Calculated properties

| formula | symmetry | case | theory | remark | mean NN distance [angstrom] | shortest C nearest-neighbour distance [angstrom] | distance from C to its farthest first-shell neighbor [angstrom] |
|---|---|---|---|---|---|---|---|
| orthorhombic Cr4Cu2CN | Pmm2 | under uniaxial strain of +1.5% in the [001] direction, other dimensions fixed | DFT (PBEsol) | doubtful | 2.044 | 1.877 | 1.977 |